* gas-phase dissociative ionization e⁻ + ZnMe2(SMe2) → ZnMe2⁺ + Me2S + 2 e⁻: B2GP-PLYP-D3(BJ)//ωB97X-D3(BJ) (remark: not checked against measurements) 0 K thermochemical threshold energy 9.15 eV
* sphalerite zinc telluride, point defect Na_i, best-case growth conditions for incorporation, μ_Na = -1.13 eV with the elemental standard state as zero: r2SCAN+rVV10 with HSE06 band edges + a hydrogenic model with r2SCAN's band mass (remark: a lower state may be missing; not checked against measurements) formation energy in the 0 charge state with the Fermi level at the valence band maximum 2.10 eV
* gas-phase reaction Sc(tfac)3 → Sc(tfac)2 + tfac, tfac: trifluoroacetylacetonato: ωB97M-V//PBE0-D3(BJ) (remark: not checked against measurements; the functionals disagree widely) bond dissociation energy at 298 K (as an enthalpy) 486.4 kJ/mol, reaction Gibbs free energy at 298 K and 1 bar 426 kJ/mol, reaction Gibbs free energy at 500 K and 1 bar 380 kJ/mol, reaction Gibbs free energy at 700 K and 1 bar 334 kJ/mol
* gas-phase dissociative electron attachment e⁻ + TiCpMe3 → TiMe3 + Cp⁻: ωB97M-V//ωB97X-D3(BJ) (remark: not checked against measurements) 0 K thermochemical threshold energy 1.87 eV
* monoclinic InGaZnO4 (indium gallium zinc oxide) (space group P2/m), point defect Re_Ga, Ga and Zn ordered in rows, charge +3, spin 1/2, about Cs symmetry, nucleus: In with 6 O at 2.14 to 2.38 Å, 3.74 Å from the atom with the most spin: r2SCAN on HSE06 geometries (remark: the isotropic part lacks core polarization) isotropic part of the ¹¹⁵In hyperfine interaction 40.1 MHz, anisotropic ¹¹⁵In hyperfine interaction constant b (A∥ = a + 2b) 4.35 MHz
* gas-phase reaction Ge(NiPr2)4 → Ge(NiPr2)3 + NiPr2: a collision-limit estimate on r2SCAN-D4//PBE0-D3(BJ) (remark: not checked against measurements) upper limit of log10 k∞ (k∞ in s⁻¹) at 200 °C 2.2, upper limit of log10 k∞ (k∞ in s⁻¹) at 300 °C 5.6, upper limit of log10 k∞ (k∞ in s⁻¹) at 400 °C 7.9
* RuOF4* + Si* → RuOF3* + SiF* on Ru(0001): harmonic transition-state theory on optB88-vdW//rev-vdW-DF2 (remark: the same calculation in rev-vdW-DF2 missed its lab check on barriers) 200 °C forward rate constant per site at unit coverages, log10(k/s⁻¹) 9.1, 300 °C forward rate constant per site at unit coverages, log10(k/s⁻¹) 9.8, 400 °C forward rate constant per site at unit coverages, log10(k/s⁻¹) 10.4, 300 °C reverse rate constant per site at unit coverages, log10(k/s⁻¹) -5.6
* amorphous In-Zn oxide (In:Zn = 1:3), Zn atom (bonded to 4 O; 2.66 Å from the defect) at interstitial H (charge +1; as a hydroxyl; nearest metals Zn at 2.3 Å, In at 2.5 Å, Zn at 2.7 Å, Zn at 2.7 Å and Zn at 2.8 Å): HSE06 on r2SCAN geometries (remark: such values missed their lab check; a learned potential made the glass; includes a lasting rearrangement of the glass; the sign means little, as η is near 1) C_Q (e²qQ/h) of ⁶⁷Zn -19.3 MHz
* MoO(OH)* + H* → MoO* + H2O* on Mo(321): rev-vdW-DF2 (remark: this method missed its lab check; only an estimate, as no saddle converged) activation barrier with respect to the separately adsorbed reactants 1.37 eV
* a 5-atom Mo cluster on Rh(111), lowest form found, unreacted with the surface: RPBE (remark: the same calculation in r2SCAN+rVV10 missed its lab check; rests on an intact structure that is metastable against reacting with the surface) dissociation energy for loss of one atom as an isolated adatom 0.51 eV
* gaseous AlFBr2: ωB97M-V//r2SCAN+rVV10 (remark: only r2SCAN+rVV10 has a lab check's verdict) ΔE_dim per dimer, negative when the dimer is bound -1.95 eV
* interstitial N at the Σ3 (111)[1-10] symmetric tilt grain boundary in fluorite NiSi2, one impurity atom per 0.88 nm²: RPBE (remark: not checked against measurements) solute-induced change in the work of separation per solute atom in the Rice-Wang model, lowest-energy site on either fracture surface (negative = embrittling) -0.07 eV